Calculated properties

Within r²SCAN, Sr3RuO6 [P2_1/c, monoclinic] (remark: the magnetic order is undecided) is found to have a largest atom-resolved magnetic moment of 1.09 Bohr magnetons, a saturation magnetization of 0.16 T and a FM stabilisation energy against the most favourable competing order of -1 meV per magnetic atom.